DFT results

According to WC, the neutral point defect Au_Pd in PdAuAg6 (#123) (relative to the pure elements, supercell of 32 atoms) (remark: doubtful: it includes the strain energy of another functional's geometry) has an energy of formation of 0.02 eV.